1. Zr2FePtBi2 [I-42d]: r²SCAN highest polar longitudinal frequency 268 cm-1
2. GaVO3 [P2_1/m]: r2SCAN+U and HSE06 highest polar longitudinal frequency 777 cm-1
3. Sr2MnSn2O8 [C2/m]: r2SCAN+U and HSE06 highest polar longitudinal frequency 671 cm-1
4. Ca2Sb2O7 [Imma]: r²SCAN highest polar longitudinal frequency 809 cm-1